* hydroxylated α-Al2O3(0001) (15.3 bridging OH/nm²), Al atom (bonded to 3 H and N, and to O of the surface) of intact adsorbed AlH3(NEtMe2), 0.73 nm⁻² coverage: r²SCAN+rVV10 smallest bond length d(Al–H) 1.62 Å, length of the longest aluminum–hydrogen bond 1.64 Å, bonded Al–N distance 2.23 Å, d(Al–O_surf) 1.99 Å, perpendicular height above the outermost heavy atom of the adsorbate-free substrate 2.1 Å